First-principles data

crystal & case & theory & remark & minimum bond distance r_min(Ir–Ir) [angstrom] & d_max(Ir–Ir) [angstrom] & bond length between surface Ir and adsorbate Cl [angstrom] \\
\hline
bare Ir(111) & surface Ir atom (bonded to 9 Ir, and to Cl of the adsorbate; level with the adsorbate-free surface's top heavy atom; one of 3 alike) beside reacted SiCl2 (split into ClSi (on Ir) and Cl (on Ir)), coverage 0.98 per nm² & r²SCAN+rVV10 & other products may be lower & 2.63 & 2.80 & 2.50 \\